r²SCAN gives Fe4Rh2GaSi (P-4m2) a DOS at the Fermi level of 0.60 per eV per atom.